First-principles data

| formula | space group | system | method | energy relative to the Cm order with 14% unlike pairs [meV/atom] |
|---|---|---|---|---|
| Pb2Sn2HgS5 | Cm | Cm order with 50% unlike pairs | SevenNet-0 (machine-learned potential) | 0.627 |